{"compound": "monoclinic ordered Ga0.125Al0.875N", "space_group": "Cm", "system": "Ir atom occupying a Ga lattice site, ordered compound, μ_i set to the pure elements", "method": "HSE06", "remark": "a hybrid suits this metal reservoir poorly; not checked against measurements", "formation energy with Fermi level in mid gap [eV]": 5.63, "most stable charge with Fermi level in mid gap [e]": 0.00, "formation energy with Fermi level at valence band top (charge +2) [eV]": 1.88, "formation energy with Fermi level at valence band top (charge +1) [eV]": 3.42, "formation energy with Fermi level at valence band top (charge 0) [eV]": 5.63, "formation energy with Fermi level at valence band top (charge -1) [eV]": 8.74}
{"compound": "orthorhombic CN4Si2", "space_group": "Aea2", "system": "Zn atom occupying a Si lattice site, Δμ_i = 0 for all elements, relative to the elemental phases", "method": "HSE06", "remark": "not checked against measurements", "formation energy with Fermi level in mid gap [eV]": 3.80, "most stable charge with Fermi level in mid gap [e]": -2, "formation energy with Fermi level at valence band top (charge -2) [eV]": 9.59}
{"compound": "tetragonal ordered Mg0.5Zn0.5Se", "space_group": "P-4m2", "system": "Ag interstitial defect, ordered compound, μ_i set to the pure elements", "method": "r2SCAN+rVV10 with HSE06 band edges", "remark": "a lower state may be missing; not checked against measurements", "formation energy with Fermi level in mid gap [eV]": 1.33, "most stable charge with Fermi level in mid gap [e]": 1}
{"compound": "3R-MoS2", "system": "Ar interstitial defect, Δμ_i = 0 for all elements, relative to the elemental phases", "method": "r2SCAN+rVV10 with HSE06 band edges", "remark": "a lower state may be missing; not converged with the cell's size; not checked against measurements", "formation energy with Fermi level in mid gap [eV]": 4.15, "most stable charge with Fermi level in mid gap [e]": 0.00}